{"formula": "CH3O on Cp-precovered Rh(211) (1.7 Cp/nm²)", "case": "lateral cell area: 1.78 nm²", "xc": "r²SCAN+rVV10//rev-vdW-DF2", "remark": "the same calculation in rev-vdW-DF2 missed its lab check on clean surfaces; the search may have missed a lower arrangement of the layer; the slab's lower magnetic state isn't used; the clean surface's cell may differ in width", "change in adsorption energy relative to the clean surface (positive = weaker binding) [eV]": 0.04}
{"formula": "adsorbed RuCl2(CO)3 on Ru(0001) with preadsorbed B at 23.6 atoms/nm²", "case": "lateral cell area: 1.02 nm²", "xc": "rev-vdW-DF2", "remark": "this method missed its lab check on clean surfaces; the surface itself rearranges; an adsorbed state may be short-lived; it may split as it lands; the layer has a lower arrangement that the search missed; the search may have missed a lower arrangement of the layer", "change in adsorption energy relative to the clean surface (positive = weaker binding) [eV]": 2.23}
{"formula": "adsorbed SiHI2 on the Si-terminated (110) surface of Mo3Si at a preadsorbed Si coverage of 11.8 atoms nm⁻²", "case": "lateral cell area: 1.35 nm²", "xc": "RPBE//rev-vdW-DF2", "remark": "the same calculation in rev-vdW-DF2 missed its lab check on clean surfaces; an adsorbed state may be short-lived", "change in adsorption energy relative to the clean surface (positive = weaker binding) [eV]": 0.65}
{"formula": "atomic Cl adsorbed on Ni/Si-terminated NiSi(111) precovered with 1.3 iPr-amd per nm²", "case": "1.54 nm² cell, iPr-amd: N,N'-diisopropylacetamidinate", "xc": "rev-vdW-DF2", "remark": "this method missed its lab check on clean surfaces; the clean surface's cell may differ in width", "change in adsorption energy relative to the clean surface (positive = weaker binding) [eV]": -0.03}
{"formula": "IrCl(CO)3 adsorbed on Ir(111) precovered with 5.8 CH3 per nm²", "case": "1.03 nm² cell", "xc": "r²SCAN+rVV10//rev-vdW-DF2", "remark": "the same calculation in rev-vdW-DF2 missed its lab check on clean surfaces; an adsorbed state may be short-lived; it may split as it lands", "change in adsorption energy relative to the clean surface (positive = weaker binding) [eV]": 1.03}
{"formula": "C2H5-precovered Mo(110) (3.6 C2H5 per nm²) with adsorbed MoO2Br2", "case": "lateral cell area: 1.12 nm²", "xc": "optB88-vdW//rev-vdW-DF2", "remark": "the same calculation in rev-vdW-DF2 missed its lab check on clean surfaces; the layer rearranges into a higher form than its reference, and a lower one may exist; it may split as it lands", "change in adsorption energy relative to the clean surface (positive = weaker binding) [eV]": 0.48}